DFT results

## tetragonal Ti2TaFe (space group P4/mmm, tetragonal), Ti_Ta⁰, supercell size: 32 atoms, reference: pure elements
DFT-PBEsol results
defect formation energy: -0.09 eV

## (11-20) hexagonal NiSn surface (space group P63/mmc, hexagonal), 13.7-Å-thick slab
DFT-r2SCAN results
DOS within ~0.2 eV of EF: 0.538 states/eV per atom

## trigonal AlB2As2Sb (space group P3m1, trigonal)
DFT-HSE06 results
mean atomic volume: 18.1 Å³/atom

## FeSi-type ruthenium monosilicide, vanadium replacing Ru, sublattice concentration 1/16
DFT-PBEsol results
remark: doubtful: the moment doesn't fit the electron count, so bands are partly filled on this k-mesh
net magnetic moment of the simulation cell (spin only): 0.878 μ_B
largest local magnetic moment (spin contribution): 0.588 μ_B

## triclinic Ba2LaRuO6 (space group P-1, triclinic), Lu_Ba, 25% Lu-doped
PBE0 results
remark: not the ground state; doubtful
calculated maximum gap around the Fermi energy: 1.251 eV
calculated energy separation between the highest filled and lowest empty states: 1.251 eV

## rhombohedral VSe2H (space group R3m, rhombohedral), freestanding sheet, 5 monolayers
r²SCAN+D3(BJ) results
thickness excluding van der Waals radii: 29.65 Å
average spacing between neighboring layers: 6.573 Å

## monoclinic Hf3S2Se2Te2 (space group C2, monoclinic), freestanding sheet, layer number N = 1
mBEEF results
directionally averaged hole effective mass (harmonic mean): 0.216 m_0

## La2RhAs2 (space group P63/mmc), (11-20) surface, 6.4 Å film
DFT-HSE06 results
remark: doubtful: it includes the strain energy of another functional's geometry
surface formation energy: 1.22 J/m^2

## hexagonal CaPtP (space group P-6m2, hexagonal)
DFT-r2SCAN results
lattice parameter a: 4.035 Å
lattice parameter c: 4.244 Å
calculated density: 7.386 g/cm³
nearest-neighbor distance averaged over all atoms: 2.603 Å
minimum interatomic distance: 2.329 Å

## rhombohedral tin ditelluride (space group R-3m, rhombohedral), freestanding sheet, 2 monolayers
DFT (LDA) results
WF: 5.25 eV

## InSbSSe2, V_In⁰ in a sheet, simulation box of 35 atoms
DFT-HSE06 results
remark: doubtful: the cells may differ in a second way, such as a distortion that only some of them made, so their differences needn't come from the stated change
WF: 5.72 eV

## monoclinic Hf2ZnSi (space group P21/m, monoclinic)
DFT-r2SCAN results
DOS within ~0.2 eV of EF: 0.493 states/eV per atom

## rhombohedral HfSn2S3Se3 (space group R3, rhombohedral), freestanding sheet, 2 monolayers
r²SCAN+D3(BJ) results
cleavage energy: 0.30 J/m^2

## YPd8Ga4 (space group C2/m)
DFT-HSE06 results
DOS within ~0.4 eV of EF: 0.324 states/eV per atom

## Co2FeAl (space group Fm-3m), Sn substituting for Al, 1 in 8
DFT-HSE06 results
remark: doubtful: it includes the strain energy of another functional's geometry
substitution energy: 0.99 eV

## Sc6MnBi2 (space group P-62m), Si substituting for Bi, 25% Si
DFT-r2SCAN results
lattice parameter a: 7.596 Å
lattice parameter c: 4.133 Å
average nearest-neighbor distance at the 9-coordinate dopant site: 2.951 Å
volume change per atom: 0.429 %